Simulation summary

rev-vdW-DF2 run on Cu(111) surface reaction iPr-MeAMD(ad) + CH3CH2OH(ad) → H(iPr-MeAMD)(ad) + CH3CH2O(ad), HiPr-amd: N,N'-diisopropylacetamidine, iPr-amd: N,N'-diisopropylacetamidinate (remark: not checked against measurements) finished: surface reaction energy ΔE, each adsorbate in its own cell = -0.28 eV
RPBE//rev-vdW-DF2 run on Ti(CH3)Cl2* → Ti(CH3)Cl* + Cl* on the Al-terminated Al3Ti(110) surface (remark: this method puts whole depositions too far uphill) finished: surface reaction energy ΔE, each adsorbate in its own cell = 0.28 eV
rev-vdW-DF2 run on CHOH* → CH* + OH* on Co(0001) (remark: not checked against measurements) finished: surface reaction energy ΔE, each adsorbate in its own cell = -1.03 eV
r²SCAN+rVV10 run on amorphous SiO2 with 4.1 OH per nm², reaction [C5H9O2]* + Hf(NMe2)4 → NMe2* + [C5H9O2]Hf(NMe2)3 (Hf(NMe2)4 = tetrakis(dimethylamido)hafnium) at a full inhibitor layer of pivalic acid (bound by tBuCOOH + OH* → C5H9O2* + H2O; 2.8 per nm²), 1.45 nm² cell (remark: not checked against measurements; one patch of a glass that a learned potential made; the slab has a lower form) finished: energy of the adsorbed products relative to the separated reactants = -1.47 eV, ΔE_rxn (separated reactants → separated products) = -0.23 eV
r²SCAN+rVV10//rev-vdW-DF2 run on the reaction SiH2F* → SiH2* + F* on Rh(211) (remark: not checked against measurements; a bond is so stretched that an adsorbate may be little more than its pieces; the slab's lower magnetic state isn't used) finished: surface reaction energy ΔE, each adsorbate in its own cell = 0.42 eV
rev-vdW-DF2 run on CCHCHC(C)CCHO* → CCHCHC(C)C* + HCO* on Ru(0001) (remark: not checked against measurements) finished: surface reaction energy ΔE, each adsorbate in its own cell = 0.17 eV
RPBE//r²SCAN+rVV10 run on surface-fluorinated monoclinic HfO2(-111) (F coverage: 18.3 atoms/nm²), ligand transfer F* + AlCl(CH3)2 → Cl* + AlF(CH3)2, which hands Cl to a top Hf atom (originally bonded to 5 F and 3 O), 1.31 nm² cell (remark: not checked against measurements; the ligand ends on another atom; the starting site has a lower form; the surface is metastable, as it has a lower form) finished: ΔE_rxn (separated reactants → separated products) = 0.25 eV, desorption energy (E_des) of the gas-phase product = -0.33 eV
rev-vdW-DF2//r²SCAN+rVV10 run on Si(100)-(2×1):H with one H per dimer atom, reaction Si-H* + HfI4 → Si-I* + HfHI3, 1.18 nm² cell (remark: not checked against measurements) finished: energy of the adsorbed products relative to the separated reactants = 0.12 eV, ΔE_rxn (separated reactants → separated products) = 0.94 eV, product desorption energy = 0.82 eV